First-principles data

- Ga3AlO6 (space group R3), +3% biaxial strain in the (0001) plane: DFT-PBE volume 10.2 Å³ per atom
- Li2Ca2Mg2O5 (space group P-3m1): DFT-PBE volume 10.9 Å³ per atom
- rock-salt MgSe (space group Fm-3m), biaxially strained by -1.2% in the (111) plane: MACE-MPA-0 (machine-learned potential) volume 20.4 Å³ per atom
- Sr3Hf3Al16 (space group C2/m): PET-OMAD-S (machine-learned potential) volume 20.1 Å³ per atom